First-principles data

Q: What does r²SCAN give for the (110) surface of Zr2TiN3 (I4/mmm) (4.5 Å film)?
A: The theoretical bandgap is 0.00 eV.

Task: estimate the PBE result for In₂CO (P3m1) (remark: doubtful).
Answer: mean density of states in a window of roughly ±0.4 eV centred on EF 0.177 states/eV per atom